- hexagonal ZnO (P6_3mc), wurtzite, equibiaxial tensile strain in the (10-10) plane, out-of-plane stress relaxed: r²SCAN (remark: past the first instability in r2SCAN) volumetric strain under a biaxial strain of 14% 11.9 %, volumetric strain under a biaxial strain of 15% 12.5 %, volumetric strain under a biaxial strain of 16% 15.5 %